(011̄2)-oriented CaBi₃O₆ surface (space group R3̄) by r2SCAN meta-GGA (remark: perhaps lowered by a distortion) => E_surf 0.28 J/m2
(1 0 0)-oriented TaMoC surface (space group C2/m) by r2SCAN meta-GGA => E_surf 2.82 J/m2
LaSc3S6 (space group P21/m), (30-1) surface by r2SCAN+rVV10 => E_surf 0.72 J/m2
(2 1 0)-oriented Cd₄BeTe₅ surface (space group I4̄) by r2SCAN meta-GGA => E_surf 0.29 J/m2
(0 1 0)-oriented BiInS₂ surface (space group Pmc2₁) by r2SCAN+rVV10 => E_surf 0.40 J/m2
(1 0 1)-oriented Sc₂UO₆ surface (space group P4₂/mnm) by r2SCAN meta-GGA => E_surf 1.19 J/m2
(011̄1)-oriented Cs₂SnF₆ surface (space group P3̄m1) by r2SCAN meta-GGA => E_surf 0.18 J/m2
(101̄1)-oriented 6H-Ba₄Ta₂O₉ surface (space group P6₃/m) by r2SCAN meta-GGA (remark: perhaps lowered by a distortion) => E_surf 0.88 J/m2